| Crystal | Space group | Case | Theory | Remark | Result |
|---|---|---|---|---|---|
| gas-phase reaction Al(iPr-amd)I2 → Al(CH3CH(CH3)NC(CH3)NCHCH3)I2 + CH3 | - | iPr-amd: N,N'-diisopropylacetamidinate | RPBE//PBE0-D3(BJ) | not checked against measurements | reaction enthalpy at 298 K 264.3 kJ/mol |
| gallium(III) arsenide (GaAs) | - | V_As-V_Ga pair, charge +1, spin 1/2, about Cs symmetry, nucleus: As with 4 Ga at 2.45 to 2.47 Å, 4.08 Å from the atom with the most spin, mean of 2 alike | PBEsol on HSE06 geometries | sensitive to the k-mesh | quadrupole coupling eQVzz/h of ⁷⁵As 11.0 MHz; net spin on the atom (in its Voronoi cell) 0.040 electrons |
| polar orthorhombic (Pca21) ZrO₂ with Ba on 3.12% of the cation sites and compensating vacancies on 1.56% of the O sites | - | Zr₃₁BaO₆₃ SQS supercell, one configuration, matched to the polar phase's (111) plane at +3% biaxial strain, own lowest-energy orientation | DFT (PBEsol) | not checked against measurements | shortest edge of the pseudocubic cell 5.118 Å; middle edge of the pseudocubic cell 5.143 Å; longest edge of the pseudocubic cell 5.342 Å |
| β-gallia | No. 12 | Heᵢ, most stable configuration on the diffusion path | r2SCAN meta-GGA | not checked against measurements | lowest principal value of the elastic dipole (positive if it expands the crystal) (charge 0) 2.3 eV; middle principal value of the elastic dipole (positive if it expands the crystal) (charge 0) 5.9 eV; highest principal value of the elastic dipole (positive if it expands the crystal) (charge 0) 7.6 eV |
| hafnium dioxide (HfO₂) | No. 14 | baddeleyite-type, a < b < c setting, β = 100°, relaxed (pure) shear on the (101)[010] slip system | r2SCAN meta-GGA | - | true shear stress (at 1.4% shear strain) 1.48 GPa; true shear stress (at 3.5% shear strain) 3.66 GPa; true shear stress (at 7% shear strain) 7.04 GPa; true shear stress (at 10.5% shear strain) 9.89 GPa; true shear stress (at 14% shear strain) 12.0 GPa; true shear stress (at 15.8% shear strain) 12.6 GPa |
| gas-phase reaction NiF2 → NiF + F | - | - | a collision-limit estimate on ωB97M-V//PBE0-D3(BJ) | not checked against measurements; the program warned about an electronic state | log10 of an upper bound on the high-pressure rate constant in s⁻¹ (200 °C) -36.8; log10 of an upper bound on the high-pressure rate constant in s⁻¹ (300 °C) -27.4; log10 of an upper bound on the high-pressure rate constant in s⁻¹ (400 °C) -20.9 |
| the fcc Ir(111) / 4 atomic planes of rock-salt TaC(001) / fcc Ir(111) junction | - | listed from the bottom up, matched at 15:10:15 surface cells, strained by up to 2.4%, each crystal's close-packed rows turned from the last one's by 4° then 4°, the two leads aligned | RPBE | the same calculation in r2SCAN missed its lab check; an idealized interface | work of adhesion (between the lower Ir and the TaC) 2.30 J/m²; work of adhesion (between the TaC and the upper Ir) 2.06 J/m² |
| gas-phase dissociative ionization e⁻ + W(vinyl)Cl5 → W(vinyl)Cl4⁺ + Cl + 2 e⁻ | - | - | B2GP-PLYP-D3(BJ)//ωB97X-D3(BJ) | not checked against measurements | thermochemical threshold energy at 0 K 10.01 eV |
| amorphous In-Ga-Zn-O (In:Ga:Zn = 3:1:1) | - | O atom (neighbours Ga at 1.84 Å (which has 5 O), In at 2.08 Å (6 O), In at 2.14 Å (6 O)), no defects, quench #1 | HSE06 ΔSCF on r2SCAN geometries | not checked against measurements; a learned potential made the glass | core-level O 1s binding-energy shift (relative to its element's mean in the defect-free film) -0.28 eV |
| rhodium silicide (RhSi) | No. 62 | (102) surface, outer planes as cut: Rh/Rh/Si/Rh at depths of 0.0/0.5/1.1/1.4 Å, axes: 5.6 × 3.1 × 6.4 Å | RPBE//rev-vdW-DF2 | not checked against measurements | surface energy (at mid-range chemical potentials) 1.88 J/m² |
| second transition state in the aqueous cleavage of the Hf-N bond of Hf(NH2)3-NHHf(NH2)3 (a cluster model of a nitrogen-rich nitride of Hf) by HF2⁻ | - | 3 further explicit waters, etchant at 1 mol/L, a path on which the metal first binds the new group; at this point: Hf-F forms | B3LYP-D4/C-PCM | - | Hf-N distance (bond to the leaving group) 2.297 Å; magnitude of the imaginary frequency 106 cm-1; Hf-F distance (forming bond) 2.930 Å; angle between the forming bond and the bond to the leaving group 62 degrees |
| Hf-Al compound HfAl | No. 63 | jump of one matrix aluminum atom into an adjacent vacant aluminum site, migration path of 3.25 Å, initial-to-final site vector (1, 0, 0) in crystal coordinates | RPBE + a wind-force scattering model | the same calculation in r2SCAN missed its lab check; its sign is often wrong in transition metals | electron-wind coefficient K, the wind's effective charge times the resistivity (negative if pushed along the electron flow) (current along the jump) 120 μΩ cm |
| gas-phase reaction MoH2(EtCp)2 → MoH(EtCp)2 + H | - | - | PBE0-D3(BJ) | not checked against measurements | reaction enthalpy at 298 K 268.5 kJ/mol; reaction entropy at 298 K and 1 bar 118 J/(mol K) |
| cadmium telluride (CdTe) | No. 216 | Br replacing Te at the coherent twin interface with (111) twin plane, twinned by rotation, not reflection, net charge +1 | HSE06 on r2SCAN geometries | not checked against measurements | segregation energy (on the site nearest the fault plane, negative if bound, from the side of the polar fault on which the guest's energy is lower) -0.009 eV |
| CF2 adsorbed on Ge(100)-(2×1), with one OH and one H on each dimer, and every OH on the same side of the row | - | coverage 0.78 per nm², intact | r2SCAN+rVV10 | at best metastable, as a reacted form is lower in r2SCAN+rVV10 | shortest nonbonded distance from adsorbate C to surface H 1.99 Å; largest change in C-F bond length on adsorption -0.007 Å |
| BaAuSn3 | I4mm | r2SCAN structure | r2SCAN meta-GGA | - | product ρλ of resistivity and mean free path (constant mean free path, along a) 19.0 ×10⁻¹⁶ Ω m²; product ρλ of resistivity and mean free path (constant mean free path, along c) 82.7 ×10⁻¹⁶ Ω m²; product ρλ of resistivity and mean free path (constant mean free path, from the conductivity's mean over directions) 25.5 ×10⁻¹⁶ Ω m² |